DFT results

CrFeNaF6 (P1, No. 1) was studied in r²SCAN, where its magnetic moment equals 0.48 μB per atom.
Within PBE, Pd2Pt3Ni3 (Pmmm) (on the lattice of Fe2Pt3Ni3) is found to have a magnetic moment of 0.37 μB per atom.
Within LDA, Cr2MnSb3 (P-3m1) (remark: doubtful) is found to have a magnetic moment of 0.31 μB per atom.
CaCu3V4O12 (Im-3) was studied in WC, where its magnetic moment equals 0.00 μB per atom.
NaMoCs2F6 (Fm-3m, No. 225) (biaxially strained by +2.4% in the (111) plane) was studied in PBE, where its magnetic moment equals 0.30 μB per atom.
Within PBE, scheelite-type CrYO4 (biaxially strained by +2% in the (001) plane) is found to have a magnetic moment of 0.17 μB per atom.
Fe3Co2Pt (P-3m1) (+3.38% shear strain between [11-20] and [0001]) was studied in PBEsol, where its magnetic moment equals 2.03 μB per atom.
Within PBE, AlFe3Mo3Ge (Pm, No. 6) (biaxially strained by +1.6% in the (010) plane) is found to have a magnetic moment of 0.79 μB per atom.
SnMn3 (I4/mmm, No. 139) (biaxially strained by +1.2% in the (001) plane) was studied in PBEsol, where its magnetic moment equals 0.24 μB per atom.
NiPtCoFe3 (P4mm, No. 99) (biaxially strained by -1% in the (001) plane) was studied in revPBE, where its magnetic moment equals 1.81 μB per atom.
K2AgFeF6 (Fm-3m) (+2% uniaxial strain along [111]) was studied in LDA+U (remark: not the ground state), where its magnetic moment equals 0.50 μB per atom.
Within r²SCAN, CoNa2F4 (P2_1/c, No. 14) is found to have a magnetic moment of 0.43 μB per atom.
Within PBE+U, MoMnCo2O8 (C2/m, No. 12) is found to have a magnetic moment of 0.42 μB per atom.
CrBaSb2 (I4/mmm, No. 139) was studied in optB88-vdW, where its magnetic moment equals 0.00 μB per atom.
Within PBE, In4Ni4Eu3 (I-43m, No. 217) is found to have a magnetic moment of 1.91 μB per atom.
β-MnB (ferromagnetically ordered) was studied in PBEsol, where its magnetic moment equals 0.92 μB per atom. Experimentally, MnB (Pnma) has a saturation moment per atom of 0.96 μB (0 K).
Within PBEsol, κ-Fe3AlC (Pm-3m) is found to have a magnetic moment of 0.58 μB per atom.
Within PBEsol, Ti2WHfO8 (Cmmm, No. 65) (-2% strain applied along the [100] axis) is found to have a magnetic moment of 0.11 μB per atom.
Within PBE+U, NiFeAg2O4 (C2/c, No. 15) is found to have a magnetic moment of 0.43 μB per atom.
Mn2TiB6 (R-3m, No. 166) was studied in PBEsol, where its magnetic moment equals 0.35 μB per atom.
rutile VO2 (P42/mnm) (+1.6% biaxial strain in the (100) plane, other dimensions held) was studied in r²SCAN, where its magnetic moment equals 0.33 μB per atom.
Within PBE, CaCu5-type Co5La is found to have a magnetic moment of 1.15 μB per atom. Experiment gives Co5La (P6/mmm) a saturation moment per atom of 1.18 μB (CaCu5 type, 4.2 K).
cubic LaFeO3 (Pm-3m) (at 2.5 GPa) was studied in PW91 (remark: doubtful), where its magnetic moment equals 0.59 μB per atom. Experiment gives LaFeO3 (orthorhombic perovskite, Pnma) at ambient pressure a saturation moment per atom of 0.0088 μB (single crystal, in a saturating field, weak ferromagnetic moment of canted antiferromagnet, bulk).
Within PBEsol, AlVS3 (R32, No. 155) is found to have a magnetic moment of 0.40 μB per atom.
Within PBE+U, GaNiCd2O5 (Ima2, No. 46) is found to have a magnetic moment of 0.11 μB per atom.
Within PBEsol, Cu2TiZr (P4mm, No. 99) (biaxially strained by +0.5% in the (001) plane) (remark: doubtful) is found to have a magnetic moment of 0.25 μB per atom.
Within r²SCAN, LiMn8O16 (P1) is found to have a magnetic moment of 1.00 μB per atom.
Eu3Sr2Ge10 (P-3m1, No. 164) was studied in PBE+U, where its magnetic moment equals 0.47 μB per atom.
Within vdW-DF-cx, FeAu2ScO4 (C2/m, No. 12) (biaxially strained by -1% in the (001) plane) is found to have a magnetic moment of 0.00 μB per atom.
Within PBE+U, FeCu2O2F (P-3m1, No. 164) is found to have a magnetic moment of 0.82 μB per atom.
Within r²SCAN+rVV10, MoVSe4 (P-6m2, No. 187) (at the lattice parameters of NbMoSe4) is found to have a magnetic moment of 0.17 μB per atom.
CuCo4Ta2Ti3 (P4mm, No. 99) was studied in PBEsol, where its magnetic moment equals 0.24 μB per atom.